Task: estimate the DFT-HSE06 result for V_O near the a-HfO2/a-InGa3Zn2O8 interface (at a depth of 1.0 Å in amorphous HfO2 from interface 1) (remark: one site in one model; shallow levels aren't counted; includes a wider rearrangement of the stack; a lower structure may be missing).
Answer: Fermi-level-independent charge state in the band gap of amorphous InGa3Zn2O8 2 e

Task: estimate the DFT-r2SCAN result for Al_Ga-H complex near the a-Al2O3/a-InGa3Zn2O8 interface (at a depth of 2.1 Å in amorphous InGa3Zn2O8 from interface 1) (remark: one site in one model; shallow levels aren't counted).
Answer: Fermi-level-independent charge state in the band gap of amorphous InGa3Zn2O8 1 e